Calculated properties

When the gas-phase dissociative ionization e⁻ + AlMe(OH)2 → AlMe(OH) + OH⁺ + 2 e⁻ is calculated with CCSD(T)//ωB97X-D3(BJ) (remark: not checked against measurements), the thermodynamic energy threshold E<sub>thr</sub> at 0 K is 18.52 eV.
We ran r2SCAN ΔSCF on r2SCAN+rVV10 geometries on an N atom (in C2H6N; bonded to 2 C, and to C of the surface) of reacted Sn(NMe2)4 (split into C4H12N2Sn (with no bond to the surface), C2H6N (on Si) and C3H9N (with CH3 from the slab, with no bond to the surface)) on α-cristobalite SiO2(101) with 2.4 OSiMe3 and 2.4 OH per nm² (coverage 0.61 per nm²) (remark: not checked against measurements; one of several forms of this termination; other products may be lower) and found that its N 1s core-electron binding energy shift (ΔCEBE) relative to N attached to 2 C and one Sn in gaseous Sn(N(CH3)2)4 is 1.08 eV, its N 1s XPS binding energy shift due to initial-state effects, relative to N attached to 2 C and Sn in tetrakis(dimethylamino)tin (TDMASn) vapor is 1.19 eV and its final-state (screening) part of the N 1s shift (relative to N bonded to 2 C and Sn in gaseous Sn(NMe2)4) is -0.11 eV.
We ran r2SCAN-D4/SMD//B3LYP-D4 on the HF-aided reaction of Si(NHSiH<sub>3</sub>)<sub>3</sub>-NH<sub>2</sub> (SiN cluster model) with liquid water to break the Si-N bond (3 additional explicit H₂O, etchant at 1 mol L⁻¹, associative reaction path) (remark: this method missed its lab check; ωB97M-V's Si-N barriers are far below those from measured etch rates) and found that its overall free-energy barrier ΔG‡ (25 °C, largest climb from the reactants or any earlier minimum, even an off-pathway one) is 82.1 kJ/mol and its log₁₀(k<sub>TST</sub>/s⁻¹) per bond (25 °C, [etchant] = 1 M) is -1.6.
We ran harmonic transition-state theory on optB88-vdW//rev-vdW-DF2 on Mo(PF<sub>2</sub>)(PF<sub>3</sub>)<sub>2</sub>* → Mo(PF<sub>2</sub>)(PF<sub>3</sub>)* + PF<sub>3</sub>* on Mo(110) (remark: the same calculation in rev-vdW-DF2 missed its lab check on barriers; further bonds break past the saddle) and found that its log10 k<sub>fwd</sub> (s⁻¹) at 200 °C is 8.5, its log10 k<sub>fwd</sub> (s⁻¹) at 300 °C is 9.2, its log10 k<sub>fwd</sub> (s⁻¹) at 400 °C is 9.7 and its log10 of the reverse reaction rate per site in s⁻¹ at unit coverages and 300 °C is 3.0.
When the reaction Hf(NMe2)4 → Hf(NMe2)3* + NMe2* (Hf(NMe2)4 = tetrakis(dimethylamido)hafnium) at a full inhibitor layer of pyrrole (bound by pyrrole → C4H4N* + ½ H2; 4.0 per nm²) on clean Cu(111) surface (supercell area 1.48 nm², p<sub>gas</sub> = 10 Pa) is calculated with transition-state theory on r2SCAN+rVV10 (remark: not checked against measurements; the inhibitors move aside, over an unknown barrier; with estimated vibrations), the base-10 logarithm of the Arrhenius A factor for reaction from the adsorbed precursor state in s⁻¹ at 250 °C is 9.9 and the log10 of the first-order rate constant for reaction of the adsorbed species, in s⁻¹, at 250 °C is 1.7.
We ran scalar-relativistic r2SCAN on the isolated neutral Ca–In diatomic system (for the lowest state found, signed by the polarity of the indium end) and found that its dipole moment at a separation of 2 Å is -2.33 D, its dipole moment at a separation of 2.2 Å is -3.00 D, its dipole moment at a separation of 2.4 Å is -3.73 D, its dipole moment at a separation of 2.6 Å is -4.32 D and its dipole moment at a separation of 2.8 Å is -2.00 D.
We ran r2SCAN on a beryllium-for-indium substitution in bixbyite In<sub>2</sub>O<sub>3</sub> (6-fold O-coordinated In site, mean distance 2.19 Å, total magnetic moment 1 μB for q = 0 and 0 μB for q = -1) (remark: the same atoms are lower as another defect; from an extrapolated curve; such values missed their lab check) and found that its relaxation energy in charge state 0, from the equilibrium geometry of charge state -1 is 0.46 eV and its Huang–Rhys factor on the q = 0 potential energy surface, starting from the q = -1 structure is 13.
When one Ne atom on free-standing monolayer 1H-WSe2 with two Se vacancies, one in each face and as close as they can be (at the transition state for passing through) is calculated with r2SCAN+rVV10 (remark: bonds of the sheet break open; new bonds form within the sheet), the distance from the midplane of the sheet is 0.13 Å, the in-plane distance from the defect centre is 1.03 Å, the q<sub>Bader</sub>(Ne) is -0.11 e, the minimum Ne(guest)–W(sheet) distance is 2.38 Å, the in-plane dilation Δr of the opening, as the mean displacement of the closest atoms away from the guest is 0.84 Å and the displacement of the most displaced sheet atom is 1.80 Å.
We ran a collision-limit estimate on r2SCAN-D4//PBE0-D3(BJ) on the gas-phase reaction RhCp(vtms)(CO) → RhCp(CO) + SiMe3(vinyl) (vtms: vinyltrimethylsilane) (remark: not checked against measurements; the program warned about an electronic state; a ground state's spin is unsure) and found that its log10 k<sub>∞</sub> (s⁻¹), upper bound, 200 °C is -3.1, its log10 k<sub>∞</sub> (s⁻¹), upper bound, 300 °C is 1.0 and its log10 k<sub>∞</sub> (s⁻¹), upper bound, 400 °C is 3.9.
When an O atom (bonded to 4 Al at 1.87 to 2.01 Å; 3.8 Å into the amorphous Al2O3 from the electrode's outer plane) in a stack of TaN(001)/amorphous Al<sub>2</sub>O<sub>3</sub>/TaN(001) with an excess of 4.8 O atoms nm⁻² is calculated with r2SCAN (remark: one small model of the interface; the stack has a lower, rebuilt form), the O Bader charge (ground state) is -1.75 e and the core-hole-induced increase in on-site electron occupation for bands within about 1 eV of E<sub>F</sub> is 0.00.
We ran PBEsol + non-self-consistent spin-orbit coupling on rescaled r2SCAN geometries on a suspended (111)-oriented film, 1.19 nm in thickness, of Ag (Fm-3m, No. 225) (number of atomic layers: 5, T: 300 K, transport axis: [1-21]) (remark: not checked against measurements) and found that its width-normalized ballistic conductance at ΔE<sub>F</sub> = -0.2 eV is 13.0 G₀/nm, its width-normalized ballistic conductance at ΔE<sub>F</sub> = -0.1 eV is 13.0 G₀/nm, its width-normalized ballistic conductance at ΔE<sub>F</sub> = +0.1 eV is 13.3 G₀/nm and its width-normalized ballistic conductance at ΔE<sub>F</sub> = +0.2 eV is 13.5 G₀/nm.
We ran PBEsol on B-steps, running along a close-packed direction with triangular microfacets, on the (111) surface of Al<sub>3</sub>Sc (L12 structure, unreconstructed, one layer high, from the vicinal (332) surface with terraces 13.3 Å wide, lowest-energy edge termination in PBEsol at midway chemical potentials, whose least coordinated atom is Al with 7 neighbours, with 0.33 fewer Sc atoms per period than the crystal and its terraces would have) (remark: the same calculation in r2SCAN+rVV10 missed its lab check) and found that its step-edge formation energy per repeat (Δμ at the centre of the window between the elemental limits) is 612 meV, its ledge energy per unit length at the centre of the chemical potential window set by the pure elements is 106.2 meV/Å, its aluminum-rich step-edge formation energy per repeat (μ_Al at its pure-element value) is 298 meV and its scandium-rich step-edge formation energy per repeat (μ_Sc at its pure-element value) is 925 meV.